Simulation summary

[r2SCAN] HfCo2Si2 in I4/mmm, no. 139: spin polarisation of the current, negative for the minority spin = 0.00 %, lowest plasma frequency of any direction = 3.78 eV, highest plasma frequency of any direction = 5.68 eV, resistivity times mean free path = 12.8 10⁻¹⁶ Ω m², resistivity times mean free path, along the best axis = 8.5 10⁻¹⁶ Ω m², resistivity times mean free path, along the worst axis = 17.2 10⁻¹⁶ Ω m²
[r2SCAN] CaLaBiHfO6 in R3, (10-14) surface: surface energy = 1.02 J/m2
[r2SCAN+rVV10] zircon-type LuVO4 in I41/amd, neutral O vacancy, O-rich: formation energy = 5.79 eV
[HSE06] MnTaO2N in Cc, no. 9: computed least direct gap = 2.81 eV
[r2SCAN] Ta3Ru2Hg2 in I4/mmm, (001) surface: surface energy = 0.87 J/m2
[HSE06] antimony pentoxide in C2/m, no. 12: net magnetic moment = 0.00 μB/atom
[r2SCAN+rVV10] ScZrTe4 in P2/m: shear modulus = 15 GPa, Young's modulus = 38 GPa
[r2SCAN+rVV10] CdClF in R-3m, (0001) surface: semilocal ionisation energy = 8.47 eV, semilocal electron affinity = 4.78 eV
[r2SCAN+rVV10] NaTeO3F in P21/c, no. 14: volume = 13.6 Å³/atom
[r2SCAN] Ba2AgReO6 in Fm-3m, no. 225: volume = 15.0 Å³/atom
[r2SCAN] LaPtGa2 in Cmcm, no. 63, (010) slab: work function = 2.52 eV
[r2SCAN] Lu2FeIr5B2 in P4/mbm, no. 127, (001) slab: surface energy = 2.59 J/m2
[r2SCAN+rVV10] Li2Te·2H2O in Cmmm, no. 65: bulk modulus = 26 GPa
[r2SCAN, against HSE06's band edges] YSc2SbO7 in Cmcm, no. 63, interstitial oxygen: defect's donor level, below the conduction-band bottom = 4.51 eV, defect's acceptor level, above the valence-band top = 1.97 eV, defect's deepest level, from the nearer band edge = 1.97 eV
[r2SCAN+rVV10] Sc3Ge6SbTe12 in C2/m, no. 12: formation energy = -0.50 eV/atom
[r2SCAN+rVV10] Ba4AgSbTe2 in P4/mmm, no. 123: net magnetic moment = 0.00 μB/atom
[r2SCAN] Al23VTe13S23 in P1, no. 1, (001) slab (remark: perhaps lowered by a distortion): surface energy = 0.58 J/m2
[HSE06] Sr4SbTe2Br in I4/mmm, no. 139: computed band gap = 1.71 eV
[r2SCAN+rVV10] CdZn3Ga4Sb4Te4 in Cm, no. 8, (211) slab: surface energy = 0.55 J/m2
[the study of doping limits (r2SCAN, against HSE06's band edges)] K2TaNbO6 in Cm, no. 8: n-type doping limit below the conduction-band bottom = -0.87 eV
[r2SCAN] Pt14AlGe in P4/mmm, no. 123, (101) slab: surface energy = 1.56 J/m2
[r2SCAN] Ca3AlO in Pm-3m, no. 221 (remark: the magnetic order is undecided): largest atomic moment = 0.20 μB, magnetisation = 0.05 T, size of the spin polarisation at Fermi level = 1 %
[r2SCAN] SrAcAlTiO6 in F-43m, (110) surface (remark: may be polar): surface energy = 4.15 J/m2
[r2SCAN] AcSeF in P4/nmm, no. 129, (111) slab: surface energy = 0.62 J/m2
[r2SCAN] NiTi17N18 in P4/mmm, neutral N vacancy, N-rich: formation energy = 1.82 eV
[r2SCAN] Fe4B in P-421c, no. 114, (211) slab: surface energy = 2.35 J/m2
[r2SCAN+rVV10] Gd3Sc2Al3O12 in Ia-3d: computed band gap = 4.62 eV
[r2SCAN+rVV10] EuBi10HfGe12Te36 in C2, no. 5: bulk modulus = 23 GPa
[r2SCAN+rVV10] Li2ZnGeSe2S2 in Pc, no. 7: net magnetic moment = 0.00 μB/atom
[r2SCAN] LiAu3 in Pm-3m, no. 221: mean surface energy of the equilibrium shape = 0.94 J/m², share of the equilibrium shape on its main form of face = 60 %, flatness of the equilibrium shape = 1, elongation of the equilibrium shape = 1, sphericity of the equilibrium shape = 0.94, formation energy of a 5 nm particle = -0.244 eV per atom
[r2SCAN] LiCuAl in P-3m1, (11-20) surface: surface energy = 1.09 J/m2
[r2SCAN+U] Cu17Mg7O24 in Pmm2, no. 25: largest atomic moment = 0.71 μB, magnetisation = 0.02 T, lead of parallel spins over the best other order = -79 meV per magnetic atom